First-principles data

transition-state theory on HSE06-D3(BJ)//r2SCAN+rVV10 gives H2 adsorbed on a full inhibitor layer of CF3COOH (bound by CF3COOH + NH2* → C2O2F3* + NH3; 3.4 per nm²) on NH2/NH-terminated amorphous Si3N4 (4.3 NH2/nm², 4.3 NH/nm²) (1.16 nm² supercell) (remark: r2SCAN+rVV10 missed its lab check on layers' densities and losses; one patch of a glass that a learned potential made; the slab has a lower form) an Arrhenius Ea for molecular desorption at 250 °C of 0.03 eV, a decadic logarithm of the molecular desorption rate constant in s⁻¹ at 150 °C of 12.2, a decadic logarithm of the molecular desorption rate constant in s⁻¹ at 250 °C of 12.3, a decadic logarithm of the molecular desorption rate constant in s⁻¹ at 350 °C of 12.4 and a decadic logarithm of the molecular desorption rate constant in s⁻¹ at 450 °C of 12.4.

transition-state theory on HSE06-D3(BJ)//r2SCAN+rVV10 predicts that bis(ethylcyclopentadienyl)ruthenium adsorbed on a full inhibitor layer of methanesulfonic acid (bound by MeSO3H + OH* → CH3SO3* + H2O; 3.4 per nm²) on OH-terminated amorphous SiO2 (4.1 OH nm⁻²) (1.45 nm² supercell) (remark: not checked against measurements; one patch of a glass that a learned potential made; the slab has a lower form; with estimated vibrations) has an Arrhenius Ea for molecular desorption at 250 °C of 0.72 eV, a decadic logarithm of the molecular desorption rate constant in s⁻¹ at 150 °C of 9.6, a decadic logarithm of the molecular desorption rate constant in s⁻¹ at 250 °C of 11.3 and a decadic logarithm of the molecular desorption rate constant in s⁻¹ at 350 °C of 12.4.

transition-state theory on rev-vdW-DF2//r2SCAN+rVV10 predicts that HfCl4 adsorbed on a full inhibitor layer of butylamine (bound by BuNH2 → C4H10N* + ½ H2; 2.5 per nm²), less one molecule per cell, on clean (0001) facet of Ru (1.57 nm² supercell) (remark: not checked against measurements; with estimated vibrations) has an Arrhenius Ea for molecular desorption at 250 °C of 2.48 eV, a decadic logarithm of the molecular desorption rate constant in s⁻¹ at 150 °C of -11.9, a decadic logarithm of the molecular desorption rate constant in s⁻¹ at 250 °C of -6.3 and a decadic logarithm of the molecular desorption rate constant in s⁻¹ at 350 °C of -2.5.

transition-state theory on rev-vdW-DF2//r2SCAN+rVV10 gives tetrakis(tert-butoxo)hafnium adsorbed on a full inhibitor layer of (dimethylamino)trimethylsilane (bound by SiMe3(NMe2) → SiC5H14N* + ½ H2; 2.0 per nm²), less one molecule per cell, on clean (110) facet of W (1.48 nm² supercell) (remark: not checked against measurements; with estimated vibrations) an Arrhenius Ea for molecular desorption at 250 °C of 1.02 eV, a decadic logarithm of the molecular desorption rate constant in s⁻¹ at 150 °C of 8.6, a decadic logarithm of the molecular desorption rate constant in s⁻¹ at 250 °C of 11.0 and a decadic logarithm of the molecular desorption rate constant in s⁻¹ at 350 °C of 12.5.

transition-state theory on ωB97M-V//r2SCAN+rVV10 gives Mo(CO)6 adsorbed on a full inhibitor layer of butyl(dimethylamino)dimethylsilane (bound by SiMe2(nBu)(NMe2) + H* → SiC6H15* + C2H7N; 2.7 per nm²), less one molecule per cell, on OH-terminated amorphous Al2O3 (7.2 OH nm⁻²) (1.11 nm² supercell) (remark: not checked against measurements; one patch of a glass that a learned potential made; the reference layer relaxed to a lower form; the slab has a lower form; with estimated vibrations) an Arrhenius Ea for molecular desorption at 250 °C of 0.41 eV, a decadic logarithm of the molecular desorption rate constant in s⁻¹ at 150 °C of 11.6 and a decadic logarithm of the molecular desorption rate constant in s⁻¹ at 250 °C of 12.5.